pristine Ru(0001), surface Ru atom (bonded to 9 Ru, and to N of the adsorbate; 0.1 Å above the adsorbate-free surface's top heavy atom) beside intact adsorbed (3-aminopropyl)triethoxysilane, surface concentration Γ = 0.63 nm⁻² | RPBE ΔSCF on r2SCAN+rVV10 geometries (remark: its lab check passed, but had no case like this) | Ru 3d5/2 binding energy (referenced to the Fermi level, calibrated to one measured line): 279.81 eV | Ru 3d5/2 relative binding energy (substrate line set to zero): -0.19 eV
gallium nitride, interstitial Au atom (Au_i), charge +2, spin 1/2, about Cs symmetry, nucleus: Ga with 4 N at 1.88 to 2.22 Å, 1 Au at 2.33 Å and 3 Ga at 2.57 to 2.73 Å, part of the defect, 3.54 Å from the atom with the most spin | HSE06 (remark: the isotropic part lacks core polarization) | principal value of A(⁶⁹Ga) closest to zero: -4.91 MHz | intermediate-magnitude principal value of the ⁶⁹Ga hyperfine tensor: -6.75 MHz | gallium-69 hyperfine parameter along the principal axis of strongest coupling: -9.20 MHz
single Mn adatom on TiN(111) with 1 ML of O occupying the sites of the next N layer, unreacted adsorbed state | PBEsol (remark: the same calculation in r2SCAN+rVV10 missed its lab check; an idealized termination) | adatom adsorption energy vs. free atom, sign chosen so that positive means bound: 3.02 eV
non-crystalline GeSe, reaction Ge-Se + H2O → Ge-OH + H-Se of one molecule with one Ge-Se bond, at one 2.43 Å bond picked for a low transition state, with the attacked Ge bonded to 2 Se and 2 Ge, and the leaving Se to 2 Ge at an angle of 94° to the bond, in the product | r2SCAN+rVV10 (remark: a learned potential made the glass) | separation between the Ge under attack and the departing Se: 3.84 Å | r(Ge_attacked–O_molecule): 1.89 Å | distance of the transferred hydrogen atom from the molecule's oxygen atom: 2.67 Å | d(Se_leaving–H_transferred): 1.48 Å
gaseous Al(MeCp), name: (methylcyclopentadienyl)aluminium | binary-encounter-Bethe (BEB) theory on G0W0 levels//ωB97X-D3(BJ) (remark: not checked against measurements) | Maxwellian EII rate coefficient at kT_e = 2 eV: 1.3e-15 m³/s | Maxwellian EII rate coefficient at kT_e = 3 eV: 7.5e-15 m³/s | Maxwellian EII rate coefficient at kT_e = 5 eV: 3.7e-14 m³/s | Maxwellian EII rate coefficient at kT_e = 10 eV: 1.5e-13 m³/s
zirconium silicate [I4_1/amd], N–F complex (NO–FO), charge +1, spin 1/2, about Cs symmetry, nucleus: O with 1 Si at 1.62 Å and 2 Zr at 2.13 to 2.28 Å, 2.85 Å from the atom with the most spin, mean of 2 alike | r2SCAN on HSE06 geometries | ¹⁷O quadrupolar coupling constant CQ: -2.59 MHz | integrated spin magnetization in the atom's Voronoi volume: 0.014 electrons
chlorinated m-HfO2(-111), Cl areal density 9.2 × 10¹⁴ cm⁻², reaction Hf(CF3COO)3* + Cl* → Hf vacancy + HfCl(CF3COO)3(g) at a top Hf atom (originally bonded to 4 O and 3 Cl), 1.31 nm² surface cell | rev-vdW-DF2//r2SCAN+rVV10 (remark: not checked against measurements; includes the strain of a crowded layer; may include a rearrangement of the surface) | etch product desorption energy: 2.57 eV
one Se atom on free-standing monolayer h-BN with a 21.8° tilt boundary of pentagons and heptagons, with N-N bonds, the relaxed defect's two sides differ, and one is called the upper, where it lands from above | r2SCAN+rVV10 | wavenumber of the guest's highest vibration in the harmonic approximation (sheet immobilised): 316 cm⁻¹ | harmonic wavenumber ν̃ of the 2nd highest guest mode (rigid membrane): 272 cm⁻¹ | ω_harm of the guest (3rd highest mode, frozen sheet): 139 cm⁻¹
MgZnO2 [Pmc21], Mn on Zn's site, an ordered alloy, with the pure elements as reservoirs | rev-vdW-DF2 with HSE06 band edges (remark: not checked against measurements) | formation energy (EF = Eg/2): 0.03 eV | q minimizing the formation energy E_f(q) at EF = Eg/2 above the VBM: 1 e
alpha-quartz SiO2 [P3221], Al on Si's site next to As on Si's site, in its lowest form at each charge | HSE06 (remark: the pair may not be bound; not checked against measurements) | CTL (0/-2) referenced to the valence band edge, cell volume changed hydrostatically by -1.5%: 5.453 eV | CTL (0/-2) referenced to the valence band edge, cell volume changed hydrostatically by +1.5%: 5.385 eV | CTL (0/-2) referenced to the valence band edge, -2% in-plane biaxial strain on (001): 5.475 eV | CTL (0/-2) referenced to the valence band edge, +2% in-plane biaxial strain on (001): 5.353 eV | Fermi level above EV at which the stable charge state changes between 0 and -2, for the lowest-energy defect orientation at -1% strain under uniaxial stress along [100]: 5.435 eV | Fermi level above EV at which the stable charge state changes between 0 and -2, for the lowest-energy defect orientation at +1% strain under uniaxial stress along [100]: 5.399 eV
step in which adsorbed WCl6 and adsorbed H react to give adsorbed WCl5 and adsorbed HCl on W(110) | optB88-vdW//rev-vdW-DF2 (remark: the same calculation in rev-vdW-DF2 missed its lab check; only an estimate, as no saddle converged; further bonds break past the saddle) | Ea relative to separately adsorbed reactants: 0.52 eV
near-interface H interstitial in Si3N4/Si(111), d = 5.8 Å into Si from interface 1, 2-fold Si coordination for q = +1, 1-fold for q = -1 | HSE06 (remark: one site in one model) | total spin magnetisation in charge state -1: 0.00 μB | length of the shortest bond formed by the H atom, with Si, charge state -1: 1.712 Å | intrinsic atomic orbital charge, H atom, q = -1: -0.25 e